Calculated properties

We ran rev-vdW-DF2 on WReS4 [P-6m2] and found that its magnetization M is 0.06 Bohr magnetons per atom.
When Sr2MnFeO6 [P4/mmm] (+1.6% biaxial strain in the (100) plane) is calculated with PBEsol, the magnetization M is 0.68 Bohr magnetons per atom.
We ran PBE on Fe3SSe2 [P3m1] (on the lattice of Cu3SSe2) and found that its magnetization M is 1.20 Bohr magnetons per atom.
When cobalt aluminide [Cm] is calculated with r²SCAN, the magnetization M is 0.41 Bohr magnetons per atom.
When BaMn2Sb2 [I4/mmm] (+2.4% uniaxial strain along [110]) is calculated with PBEsol (remark: not the ground state), the magnetization M is 1.43 Bohr magnetons per atom.
We ran BLYP on CsMn2P2 [I4/mmm] and found that its magnetization M is 0.72 Bohr magnetons per atom.
We ran LDA on VTaSe4 [P-6m2] (-3% biaxial strain in the (0001) plane) and found that its magnetization M is 0.08 Bohr magnetons per atom.
We ran WC on MgMn4S6 [R-3] (-1.2% biaxial strain in the (0001) plane) and found that its magnetization M is 0.03 Bohr magnetons per atom.
When MnFe2Ni9 [Cmmm] (+3% biaxial strain in the (100) plane) is calculated with PBEsol, the magnetization M is 1.21 Bohr magnetons per atom.
When nickel orthosilicate [Fd-3m] (spins ferromagnetic) is calculated with rSCAN, the magnetization M is 0.57 Bohr magnetons per atom.
We ran MS2 on NaMnH3 [Pm-3m] (+0.75% biaxial strain in the (111) plane) (remark: not the ground state) and found that its magnetization M is 0.00 Bohr magnetons per atom.
We ran r²SCAN on kutnohorite CaMnC2O6 and found that its magnetization M is 0.50 Bohr magnetons per atom.
We ran PBEsol on MnFePtCo5 [Pmmm] (+2% uniaxial strain along [010]) and found that its magnetization M is 1.75 Bohr magnetons per atom.
When Rb2MnVF8 [P2/c] is calculated with r²SCAN, the magnetization M is 0.50 Bohr magnetons per atom.
We ran vdW-DF-cx on AgNi [P3m1] and found that its magnetization M is 0.26 Bohr magnetons per atom.
When FeCoB [Ima2] (-0.75% biaxial strain in the (001) plane) is calculated with LDA, the magnetization M is 0.89 Bohr magnetons per atom.